DFT results

Ag2 La1 Sb2 Zr1 (space group P-3m1, trigonal)
functional: SevenNet-0 (machine-learned potential)
bulk elastic modulus: 85 GPa